Calculated properties

| compound | system | theory | remark | adsorbate binding energy Eb (more negative = stronger binding) [eV] |
|---|---|---|---|---|
| SiHCl₃/a-Si₃N₄ (4.3 NH₂ nm⁻², 4.3 NH nm⁻²) | molecular adsorbate, areal density 0.86 nm⁻² | rev-vdW-DF2//r2SCAN+rVV10 | not checked against measurements; one small patch, and a learned potential made the glass; the surface is metastable, as it has a lower form | -0.72 |